Simulation summary

Calculations on Ag2 Br4 Pb1(110) surface in No. 12 (film thickness 12.7 Å) with HSE06 hybrid DFT yield a calculated energy gap of 3.61 eV.

Calculations on Hf1 Mo1 Zr1(100) surface in No. 107 (film thickness 5.0 Å) with r2SCAN meta-GGA yield a calculated energy gap of 0.00 eV.